Calculated properties

r2SCAN gives a W interstitial defect (W_i) in InAl7N8 (space group Cm, no. 8) (ordered alloy) (remark: this charge state isn't settled) a shortest W–N bond length, q = +4 of 1.82 Å and a shortest W–N bond length, q = +3 of 2.11 Å. DD-RSH-CAM predicts that a W atom occupying a Ga lattice site (WGa) in GaN (gallium mononitride) has a shortest W–N bond length, q = +3 of 1.86 Å, a magnitude of the W displacement from its lattice site for defect charge +3 of 0.03 Å, a shortest W–N bond length, q = +2 of 1.91 Å, a magnitude of the W displacement from its lattice site for defect charge +2 of 0.06 Å, a shortest W–N bond length, q = +1 of 1.97 Å and a magnitude of the W displacement from its lattice site for defect charge +1 of 0.09 Å. r2SCAN predicts that a W interstitial defect (W_i) in ScAl7N8 (space group Cm, no. 8) (ordered alloy) has a shortest W–N bond length, q = +6 of 1.82 Å, a shortest W–N bond length, q = +5 of 1.83 Å, a shortest W–N bond length, q = +4 of 2.02 Å, a shortest W–N bond length, q = +3 of 2.14 Å, a shortest W–N bond length, q = +1 of 2.26 Å and a shortest W–N bond length, q = 0 of 2.19 Å. DD-RSH-CAM gives a W atom occupying an Al lattice site (WAl) in Al7BN8 (space group Cm, no. 8) (ordered alloy, Wyckoff position 4b, coordinated by 4 N at an average distance of 1.90 Å) a shortest W–N bond length, q = +3 of 1.80 Å, a magnitude of the W displacement from its lattice site for defect charge +3 of 0.14 Å, a shortest W–N bond length, q = +2 of 1.80 Å, a magnitude of the W displacement from its lattice site for defect charge +2 of 0.16 Å, a shortest W–N bond length, q = +1 of 1.92 Å and a magnitude of the W displacement from its lattice site for defect charge +1 of 0.20 Å.